DFT results

Task: estimate the optB88-vdW on rev-vdW-DF2 geometries result for an ordered monolayer of the thiol C12H10S (R-SH → RS* + H*, R = biphenyl-4-yl, H* on a surface anion) on bare rutile TiO2(110) (3.49 molecules/nm², 2 per cell) (remark: not checked against measurements; sensitive to the slab's thickness).
Answer: average reaction energy per adsorbate (uncoated surface and gas as reference, negative = favourable) -1.62 eV

Task: estimate the rev-vdW-DF2 result for an ordered monolayer of the alkyne C20H38 (R-C≡CH → RCC* + ½ H2, R = octadecyl) on adsorbate-free Ir(111) surface (4.49 molecules/nm², 2 per cell) (remark: not checked against measurements; a thicker slab probably binds a little more strongly).
Answer: average reaction energy per adsorbate (uncoated surface and gas as reference, negative = favourable) -3.08 eV and reaction energy per unit area relative to the uncoated surface and gas-phase molecules (negative = favorable) -13.8 eV/nm²

Q: What does BEEF-vdW on rev-vdW-DF2 geometries give for an ordered monolayer of the phosphonic acid C12H27O3P (R-PO(OH)2 → RPO3H* + ½ H2, R = dodecyl) on clean (100) facet of ZrN (4.77 molecules/nm², 1 per cell) (remark: not checked against measurements)?
A: The average reaction energy per adsorbate (uncoated surface and gas as reference, negative = favourable) is -4.31 eV and the bare-surface work function Φ0 is 2.72 eV.

Task: estimate the optB88-vdW on rev-vdW-DF2 geometries result for an ordered monolayer of the alcohol C8H18O (R-OH → RO* + H*, R = octyl, H* on a surface anion) on bare wurtzite ZnO(10-10) (3.98 molecules/nm², 2 per cell) (remark: not checked against measurements; protons moved, so the layer isn't quite the equation's product).
Answer: average reaction energy per adsorbate (uncoated surface and gas as reference, negative = favourable) -2.30 eV